According to r2SCAN-D4//PBE0-D3(BJ), the gas-phase reaction MnCp(CO)2(PEt3) → MnCp(CO)(PEt3) + CO (remark: this method missed its lab check; the functionals disagree widely) has a bond-breaking enthalpy at 298 K of 241.5 kJ mol⁻¹.

At the HSE06 on r2SCAN geometries level, the metal with the most spin at an O vacancy (charge +1) in amorphous In-Ga-Zn-O (In:Ga:Zn = 2:1:2) (remark: not checked against measurements; a learned potential made the glass; the isotropic part lacks core polarization; such forms are almost never the stable ones; most sites may ionize in a larger cell) shows an isotropic ⁶⁷Zn hyperfine coupling (mean over 5 sites where that is Zn) of 329 MHz, an isotropic ⁶⁷Zn hyperfine coupling (lowest of 5 sites where that is Zn) of 235 MHz, an isotropic ⁶⁷Zn hyperfine coupling (highest of 5 sites where that is Zn) of 408 MHz and a scatter (1σ) of the isotropic ⁶⁷Zn hyperfine coupling (over 5 sites where that is Zn) of 75 MHz.

At the r2SCAN meta-GGA level, the Pt_Mg defect in MgO [Fm3̄m, No. 225] (charge q = 0, 2S = 2) shows a separation between the platinum atom and each of its 6 nearest oxygen atoms of 2.23 Å and a longitudinal force constant ΦL(Pt–O) for the 6 O atoms nearest to Pt of 6.0 eV/Å².

According to HSE06 hybrid DFT, substitutional N at one Se site next to a vacant Se site in the same Se plane of freestanding single-layer 2H-WSe₂ (remark: a lower bound, as the guest's own compounds aren't counted; not checked against measurements) has a neutral defect formation energy (W-rich, N from N₂ gas) of 2.53 eV and a neutral defect formation energy (Se-rich, N from N₂ gas) of 4.48 eV.

At the LAK on r2SCAN geometries level, SnO₂ (P42/mnm) with a substitutional bromine concentration of 1.7×10²¹ cm⁻³ (3.12% of the oxygen positions) (periodic array of neutral dopants, at the undoped r2SCAN lattice, site symmetry m, no spin-orbit coupling) (remark: not checked against measurements; another form is close in energy, and other methods may prefer it) shows a Fermi energy measured from the bottom of the conduction band for rigid filling of the undoped host bands with as many electrons of 1.537 eV and a DOS(EF) of the pristine host under equivalent rigid-band electron doping of 2.3e+21 per eV per cm³.

According to ωB97M-V/SMD//B3LYP-D4, the aqueous cleavage of the Si-Si bond of SiH2(OH)-SiH2PH2 (a cluster model of phosphorus-doped silicon) by water (adduct-free direct route in pure H₂O, 3 explicit waters in addition to the reactants) (remark: this method missed its lab check) has an activation free energy at 25 °C (largest rise from the reactants or any earlier minimum) of 101.2 kJ mol⁻¹ and a log10(k_Eyring/s⁻¹) per bond at 25 °C in pure water of -4.9.

According to LAK on r2SCAN geometries, a Zn atom (bonded to 4 O; 2.52 Å from the defect) at interstitial H (charge -1; as H on metal; nearest metals Zn at 1.6 Å, In at 2.0 Å, Zn at 2.5 Å, Zn at 2.5 Å and Ga at 3.0 Å) in InGaZnO₄ in the amorphous state (remark: such values missed their lab check; a learned potential made the glass; usually not the lowest form at this charge) has a QCC C_Q for Zn-67 of -16.0 MHz.

At the scalar-relativistic MP2 level, a free pair of neutral copper and barium atoms (b = 0 trajectory on the lowest electronic state found, as a function of relative translational energy) (remark: not checked against measurements) shows an apsis of the collision at 1 eV of 2.028 Å, an apsis of the collision at 300 eV of 0.876 Å, an apsis of the collision at 1000 eV of 0.644 Å and an apsis of the collision at 3000 eV of 0.4595 Å.

According to r2SCAN+rVV10, tricarbonyl(trimethylenemethane)ruthenium adsorbed on a full inhibitor layer of trichloro(propyl)silane (bound by Si(nPr)Cl3 + H* → SiC3H7Cl2* + HCl; 2.6 per nm²) on amorphous Si₃N₄ with 4.3 NH₂ and 4.3 NH per 100 Å² of surface (surface cell area 1.16 nm²) (remark: not checked against measurements; one patch of a glass that a learned potential made; the slab has a lower form) has an energy of molecular adsorption, with negative values meaning bound of -0.62 eV.

At the r2SCAN ΔSCF level, interstitial C next to interstitial C in 4H-SiC [P63mc] (4H polytype, charge 0, on the C site with 4 Si at 1.88 to 1.90 Å, atom: C with 2 C at 1.35 to 1.45 Å and 2 Si at 1.75 to 2.16 Å, part of the defect) (remark: such values missed their lab check) shows a C 1s XPS chemical shift vs. the mean of all carbon sites in the defect-free crystal of 0.25 eV, an initial-state contribution to the C 1s core-level shift relative to the average over C sites in the perfect crystal of 0.28 eV and a final-state term of the C 1s CLS (referenced to the mean of all C sites in the defect-free bulk) of -0.03 eV.

At the transition-state theory on PBEsol level, one adsorbed Mo atom on an Rh(110) substrate (remark: the same calculation in r2SCAN+rVV10 missed its lab check on barriers; the adatom is metastable, as it's lower once it enters or rearranges the surface) shows a hopping rate per path in the easiest direction at 25 °C of 310000 s⁻¹, a hopping rate per path in the easiest direction at 100 °C of 7.2e+06 s⁻¹, a hopping rate per path in the easiest direction at 250 °C of 2.6e+08 s⁻¹ and a hopping rate per path in the easiest direction at 400 °C of 1.9e+09 s⁻¹.

According to r2SCAN+rVV10, Mo(NMe2)4 adsorbed on TiN(111), with a full layer of NH in the places of the next N (molecular adsorption, coverage 1.08 nm⁻²) (remark: not checked against measurements; an idealized termination) has an adsorption energy E_ads (negative = exothermic) of -0.75 eV.

According to HSE06-D3//r2SCAN+rVV10, GaCl₃ on Si(100)-(2×1) with each dimer atom capped by a single H (molecular adsorption, coverage 0.85 nm⁻²) (remark: not checked against measurements; counts from the monomer, though the vapour can be largely dimers; at best metastable, as a reacted form is lower in r2SCAN+rVV10) has an adsorption energy E_ads (negative = exothermic) of -0.82 eV.

At the ωB97M-V//PBE0-D3(BJ) level, gaseous YI2 shows a ground-spin-state multiplicity of 2.

According to HSE06 on r2SCAN+rVV10 geometries, hafnium-doped rocksalt Al₀.₆₇Sc₀.₃₃N, dopant site fraction 18.8%, compensating cation-vacancy site fraction 6.25% (σ = 0, single SQS configuration, Al₂₀Sc₁₆Hf₉N₄₈) (remark: the same calculation in r2SCAN+rVV10 missed its lab check) has an energy relative to the wurtzite phase of -36.7 meV per formula unit.

According to HISS, vacant O site near the boundary between non-crystalline Y₂O₃ and non-crystalline SiO₂ (0.7 Å into the amorphous Y2O3 from interface 1, total charge +1, reaction: H in the O vacancy → the vacancy + H on a nearby anion) (remark: one path at one site in one model; the products have a lower arrangement; not checked against measurements) has a reverse barrier of 0.90 eV and a ΔE_rxn of 2.05 eV.

At the r2SCAN+rVV10 level, a polar o-phase (Pca21) Hf₀.₅Zr₀.₅O₂ (001) film with 6 layers of metal ions and vacuum on both sides (polar axis c, Hf and Zr in alternate planes, with 1 × (O replaced by N on the positive face and O replaced by F on the negative face) per 26 Å² cell) (remark: not checked against measurements; the k-mesh can miss a band edge) shows an IE (positive polar face) of 7.39 eV, an IE of the P⁻ face of 6.94 eV, an electron affinity of the positive polar surface of 3.87 eV, an electron affinity χ of the negatively poled surface of 3.41 eV and a computed energy gap (counting any surface states) of 3.53 eV.

At the HSE06 ΔSCF on r2SCAN geometries level, the metal atom (of those within 4 Å) whose 1s level changes most at interstitial H (charge +1) in amorphous In-Ga-Zn-O (In:Ga:Zn = 3:1:2) (remark: not checked against measurements; a learned potential made the glass; some sites include a lasting rearrangement of the glass) shows a Zn 2p ΔBE spread (1σ over the 6 selected sites that are Zn) of 0.44 eV.

At the r2SCAN meta-GGA level, a Si DB backed by three N atoms near the interface of Si₃N₄ with the polar faces of GaN (5.1 Å into the amorphous Si3N4 from interface 2, the N face, (000-1), of GaN against Si3N4, total charge 0, reaction: among the atoms of Si-H + NH3, a step that breaks Si-H, Si-H and N-H and forms Si-H, Si-H and H-N) (remark: one path at one site in one model; not checked against measurements) shows a ΔE_rxn of 0.00 eV.

At the PBEsol on HSE06 geometries level, the B_Si defect in sinoite (Si₂N₂O) (charge 0, spin 1/2, about C1 symmetry, nucleus: Si with 1 O at 1.61 Å and 3 N at 1.69 to 1.81 Å, 1.81 Å from the atom with the most spin, mean of 2 alike) shows a Voronoi spin population of the atom of 0.001 electrons.

According to RPBE//rev-vdW-DF2, the reaction Al(C₂H₅)₂* + TaF₅* → Al(C₂H₅)₂F* + TaF₄* on the Al-terminated Al₃Ta(110) surface has an Ea relative to separately adsorbed reactants of 0.16 eV.

At the r2SCAN with HSE06 band edges level, the C_O defect in alpha-Al₂O₃ [R3̄c, No. 167] shows a zero-phonon energy for electron capture at a centre of charge 0 of 4.18 eV, a lattice relaxation energy for electron capture by the 0 charge state of 1.34 eV, an average vibrational quantum for electron capture by a centre of charge 0 of 82 meV, a lower bound on the HR factor for electron capture at charge 0 of 16.3, a classical energy barrier to non-radiative electron capture by the defect in charge state 0 of 1.51 eV and a PL band width W(300 K) for electron capture by the 0 state of 0.81 eV.

At the ωB97M-V/SMD//B3LYP-D4 level, the reaction of H₃PO₄ with Si(OH)₂F–OSi(OH)₃ (model compound for SiO₂) that cleaves the Si–O linkage in aqueous solution (1 M etchant, 3 more waters treated explicitly, associative channel) (remark: this method missed its lab check; the change with temperature is unreliable) shows an activation free energy at 80 °C (largest rise from the reactants or any earlier minimum) of 65.7 kJ mol⁻¹, a log10 of the Eyring rate constant per bond (s⁻¹) at 80 °C and 1 M etchant of 3.2, an activation free energy at 160 °C (largest rise from the reactants or any earlier minimum) of 86.2 kJ mol⁻¹ and a log10 of the Eyring rate constant per bond (s⁻¹) at 160 °C and 1 M etchant of 2.6.

According to DD-PBE0 on HSE06 geometries, the Wᵢ defect in wurtzite GaN [P6₃mc, No. 186] (charge +3, spin 1/2, about Cs symmetry, nucleus: N with 4 Ga at 1.94 to 2.08 Å and 1 W at 2.48 Å, 2.48 Å from the atom with the most spin) has a ¹⁴N isotropic hyperfine coupling constant of -6.23 MHz, a ¹⁴N anisotropic hyperfine constant b (A∥ = a + 2b) of -1.34 MHz, a ¹⁴N nuclear quadrupole coupling constant of 0.18 MHz and a Voronoi spin population of the atom of 0.006 electrons.